{"formula": "Ti-alloyed polar Pca2₁ HfO2 with Ti on 6.25% of cation sites", "case": "(111) film at 0% biaxial strain, one quasi-random Hf30Ti2O64 cell, single domain, axis 1 the long one and 3 along the polarization as counted from fluorite", "xc": "GGA-PBEsol", "remark": "not checked against measurements", "piezoelectric constant e33 [C/m²]": -1.51, "piezoelectric constant e31 [C/m²]": -2.10, "piezoelectric constant e32 [C/m²]": -1.70, "piezoelectric constant e15 [C/m²]": -0.38, "piezoelectric constant e24 [C/m²]": 0.70}
{"formula": "polar orthorhombic (Pca21) Hf0.5Zr0.5O2 with Gd on 6.25% of the cation sites and compensating vacancies on 1.56% of the O sites", "case": "(001) film at +2% biaxial strain, one quasi-random Hf15Zr15Gd2O63 cell, single domain, axis 1 the long one and 3 along the polarization as counted from fluorite", "xc": "r2SCAN+rVV10", "remark": "not checked against measurements", "piezoelectric constant e33 [C/m²]": -2.07, "piezoelectric constant e31 [C/m²]": -2.70, "piezoelectric constant e32 [C/m²]": -1.94, "piezoelectric constant e15 [C/m²]": -0.52, "piezoelectric constant e24 [C/m²]": 0.46}
{"formula": "Al0.75Sc0.25N (wurtzite), La content 2.08% of cation sites", "case": "stress-free, one quasi-random Al35Sc12LaN48 cell, single domain", "xc": "r²SCAN", "remark": "not checked against measurements", "piezoelectric constant e33 [C/m²]": 2.15, "piezoelectric constant e31 [C/m²]": -0.67, "piezoelectric constant e15 [C/m²]": -0.32, "piezoelectric constant e31,f of a clamped film [C/m²]": -1.73}
{"formula": "GaN (wurtzite), Lu content 16.7% of cation sites", "case": "(0001) film at +2% biaxial strain, one quasi-random Ga40Lu8N48 cell, single domain", "xc": "r²SCAN", "remark": "not checked against measurements", "piezoelectric constant e33 [C/m²]": 1.63, "piezoelectric constant e31 [C/m²]": -0.36, "piezoelectric constant e15 [C/m²]": -0.16, "piezoelectric constant e31,f of a clamped film [C/m²]": -1.01}
{"formula": "polar orthorhombic HfO2 (space group 29) with cation-site Ca at 3.12% and compensating O vacancies on 1.56% of the O sublattice", "case": "(001) film at +3% biaxial strain, one quasi-random Hf31CaO63 cell, single domain, axis 1 the long one and 3 along the polarization as counted from fluorite", "xc": "GGA-PBEsol", "remark": "not checked against measurements", "piezoelectric constant e33 [C/m²]": -2.52, "piezoelectric constant e31 [C/m²]": -4.25, "piezoelectric constant e32 [C/m²]": -2.41, "piezoelectric constant e15 [C/m²]": -0.83, "piezoelectric constant e24 [C/m²]": 0.25}
{"formula": "polar orthorhombic (Pca21) Hf0.5Zr0.5O2 with Al on 6.25% of the cation sites and compensating vacancies on 1.56% of the O sites", "case": "stress-free, one quasi-random Hf15Zr15Al2O63 cell, single domain, axis 1 the long one and 3 along the polarization as counted from fluorite", "xc": "r²SCAN", "remark": "not checked against measurements", "piezoelectric constant e33 [C/m²]": -1.15, "piezoelectric constant e31 [C/m²]": -1.82, "piezoelectric constant e32 [C/m²]": -1.57, "piezoelectric constant e15 [C/m²]": -0.29, "piezoelectric constant e24 [C/m²]": 0.96}
{"formula": "wurtzite GaN with Zn on 16.7% of the cation sites and Sn on 16.7% of the cation sites", "case": "stress-free, one quasi-random Ga32Zn8Sn8N48 cell, single domain", "xc": "HSE06", "remark": "not checked against measurements", "piezoelectric constant e33 [C/m²]": 0.89, "piezoelectric constant e31 [C/m²]": -0.46, "piezoelectric constant e15 [C/m²]": -0.31, "piezoelectric constant e31,f of a clamped film [C/m²]": -0.70}
{"formula": "AlN (wurtzite), Y content 16.7% of cation sites", "case": "(0001) film at +2% biaxial strain, one quasi-random Al40Y8N48 cell, single domain", "xc": "GGA-PBEsol", "remark": "not checked against measurements", "piezoelectric constant e33 [C/m²]": 2.32, "piezoelectric constant e31 [C/m²]": -0.66, "piezoelectric constant e15 [C/m²]": -0.25, "piezoelectric constant e31,f of a clamped film [C/m²]": -1.77}
{"formula": "B4 Al0.75Sc0.25N with 2.08% P occupancy of the anion site", "case": "stress-free, one quasi-random Al36Sc12PN47 cell, single domain", "xc": "HSE06", "remark": "not checked against measurements", "piezoelectric constant e33 [C/m²]": 2.22, "piezoelectric constant e31 [C/m²]": -0.68, "piezoelectric constant e15 [C/m²]": -0.24, "piezoelectric constant e31,f of a clamped film [C/m²]": -1.80}
{"formula": "polar orthorhombic (Pca21) Hf0.5Zr0.5O2 with Be on 3.12% of the cation sites and compensating vacancies on 1.56% of the O sites", "case": "(111) film at 0% biaxial strain, one quasi-random Zr16Hf15BeO63 cell, single domain, axis 1 the long one and 3 along the polarization as counted from fluorite", "xc": "LDA", "remark": "not checked against measurements", "piezoelectric constant e33 [C/m²]": -1.55, "piezoelectric constant e31 [C/m²]": -1.05, "piezoelectric constant e32 [C/m²]": -1.48, "piezoelectric constant e15 [C/m²]": -0.14, "piezoelectric constant e24 [C/m²]": 0.74}
{"formula": "wurtzite-structure AlN containing 8.33 at.% zinc and 8.33 at.% hafnium relative to total cations", "case": "(0001) film at 0% biaxial strain, one quasi-random Al40Zn4Hf4N48 cell, single domain", "xc": "LDA", "remark": "not checked against measurements", "piezoelectric constant e33 [C/m²]": 1.93, "piezoelectric constant e31 [C/m²]": -0.73, "piezoelectric constant e15 [C/m²]": -0.35, "piezoelectric constant e31,f of a clamped film [C/m²]": -1.49}
{"formula": "polar orthorhombic (Pca21) HfO2 with Gd on 6.25% of the cation sites, Si on 3.12% of the cation sites and compensating vacancies on 1.56% of the O sites", "case": "stress-free, one quasi-random Hf29Gd2SiO63 cell, single domain, axis 1 the long one and 3 along the polarization as counted from fluorite", "xc": "r²SCAN", "remark": "not checked against measurements", "piezoelectric constant e33 [C/m²]": -0.81, "piezoelectric constant e31 [C/m²]": -1.11, "piezoelectric constant e32 [C/m²]": -0.99, "piezoelectric constant e15 [C/m²]": -0.05, "piezoelectric constant e24 [C/m²]": 0.67}
{"formula": "wurtzite-structure GaN containing 16.7 at.% zinc and 8.33 at.% tantalum relative to total cations", "case": "stress-free, one quasi-random Ga36Zn8Ta4N48 cell, single domain", "xc": "GGA-PBEsol", "remark": "not checked against measurements", "piezoelectric constant e33 [C/m²]": 0.87, "piezoelectric constant e31 [C/m²]": -0.37, "piezoelectric constant e15 [C/m²]": -0.24, "piezoelectric constant e31,f of a clamped film [C/m²]": -0.63}
{"formula": "Hf0.5Zr0.5O2 in the polar orthorhombic Pca2_1 structure with Gd replacing 12.5% and Ge replacing 6.25% of the cations, charge-balanced by vacancies on 3.12% of the O sites", "case": "stress-free, one quasi-random Hf13Zr13Gd4Ge2O62 cell, single domain, axis 1 the long one and 3 along the polarization as counted from fluorite", "xc": "r2SCAN+rVV10", "remark": "not checked against measurements", "piezoelectric constant e33 [C/m²]": -0.65, "piezoelectric constant e31 [C/m²]": -0.11, "piezoelectric constant e32 [C/m²]": -0.69, "piezoelectric constant e15 [C/m²]": 0.30, "piezoelectric constant e24 [C/m²]": 0.97}
{"formula": "polar orthorhombic (Pca21) HfO2 with La on 6.25% of the cation sites and compensating vacancies on 1.56% of the O sites", "case": "(111) film at 0% biaxial strain, one quasi-random Hf30La2O63 cell, single domain, axis 1 the long one and 3 along the polarization as counted from fluorite", "xc": "GGA-PBEsol", "remark": "not checked against measurements", "piezoelectric constant e33 [C/m²]": -1.35, "piezoelectric constant e31 [C/m²]": -1.56, "piezoelectric constant e32 [C/m²]": -1.44, "piezoelectric constant e15 [C/m²]": -0.28, "piezoelectric constant e24 [C/m²]": 0.62}
{"formula": "wurtzite-type AlN substituted with calcium on 6.25% of the cation sites and compensating nitrogen vacancies on 2.08% of the nitrogen sites", "case": "stress-free, one quasi-random Al45Ca3N47 cell, single domain", "xc": "GGA-PBEsol", "remark": "not checked against measurements", "piezoelectric constant e33 [C/m²]": 2.40, "piezoelectric constant e31 [C/m²]": -0.32, "piezoelectric constant e15 [C/m²]": -0.36, "piezoelectric constant e31,f of a clamped film [C/m²]": -1.13}
{"formula": "ZnO (wurtzite), Mg content 66.7% of cation sites", "case": "(0001) film at +1% biaxial strain, one quasi-random Mg32Zn16O48 cell, single domain", "xc": "r²SCAN", "remark": "not checked against measurements", "piezoelectric constant e33 [C/m²]": 1.84, "piezoelectric constant e31 [C/m²]": -0.63, "piezoelectric constant e15 [C/m²]": -0.37, "piezoelectric constant e31,f of a clamped film [C/m²]": -1.96}
{"formula": "wurtzite-structure GaN containing 4.17 at.% zinc and 2.08 at.% niobium relative to total cations", "case": "stress-free, one quasi-random Ga45Zn2NbN48 cell, single domain", "xc": "LDA", "remark": "not checked against measurements", "piezoelectric constant e33 [C/m²]": 0.85, "piezoelectric constant e31 [C/m²]": -0.46, "piezoelectric constant e15 [C/m²]": -0.31, "piezoelectric constant e31,f of a clamped film [C/m²]": -0.69}
{"formula": "wurtzite AlN with La on 25% of the cation sites", "case": "stress-free, one quasi-random Al36La12N48 cell, single domain", "xc": "GGA-PBEsol", "remark": "not checked against measurements", "piezoelectric constant e33 [C/m²]": 1.25, "piezoelectric constant e31 [C/m²]": -0.76, "piezoelectric constant e15 [C/m²]": -0.64, "piezoelectric constant e31,f of a clamped film [C/m²]": -1.24}
{"formula": "polar orthorhombic (Pca21) Hf0.5Zr0.5O2 with La on 12.5% of the cation sites and compensating vacancies on 3.12% of the O sites", "case": "stress-free, one quasi-random Hf14Zr14La4O62 cell, single domain, axis 1 the long one and 3 along the polarization as counted from fluorite", "xc": "HSE06", "remark": "not checked against measurements; the polar phase is strongly distorted; functionals disagree widely", "piezoelectric constant e33 [C/m²]": -0.57}
{"formula": "GaN (wurtzite), Gd content 16.7% of cation sites", "case": "(0001) film at -1% biaxial strain, one quasi-random Ga40Gd8N48 cell, single domain", "xc": "LDA", "remark": "not checked against measurements", "piezoelectric constant e33 [C/m²]": 1.04, "piezoelectric constant e31 [C/m²]": -0.63, "piezoelectric constant e15 [C/m²]": -0.43, "piezoelectric constant e31,f of a clamped film [C/m²]": -1.05}
{"formula": "polar orthorhombic ZrO2 (space group 29) with cation-site Ga at 6.25% and compensating O vacancies on 1.56% of the O sublattice", "case": "(111) film at +1% biaxial strain, one quasi-random Zr30Ga2O63 cell, single domain, axis 1 the long one and 3 along the polarization as counted from fluorite", "xc": "LDA", "remark": "not checked against measurements", "piezoelectric constant e33 [C/m²]": -1.24, "piezoelectric constant e31 [C/m²]": -0.54, "piezoelectric constant e32 [C/m²]": -1.69, "piezoelectric constant e15 [C/m²]": -0.10, "piezoelectric constant e24 [C/m²]": 1.09}
{"formula": "wurtzite AlN with Ca on 8.33% of the cation sites and Si on 8.33% of the cation sites", "case": "(0001) film at +3% biaxial strain, one quasi-random Al40Ca4Si4N48 cell, single domain", "xc": "r²SCAN", "remark": "not checked against measurements", "piezoelectric constant e33 [C/m²]": 2.06, "piezoelectric constant e31 [C/m²]": -0.37, "piezoelectric constant e15 [C/m²]": -0.13, "piezoelectric constant e31,f of a clamped film [C/m²]": -1.19}
{"formula": "Al0.75Sc0.25N (wurtzite), La content 8.33% of cation sites", "case": "(0001) film at +2% biaxial strain, one quasi-random Al32Sc12La4N48 cell, single domain", "xc": "GGA-PBEsol", "remark": "not checked against measurements", "piezoelectric constant e33 [C/m²]": 3.01, "piezoelectric constant e31 [C/m²]": -0.66, "piezoelectric constant e15 [C/m²]": -0.31, "piezoelectric constant e31,f of a clamped film [C/m²]": -2.67}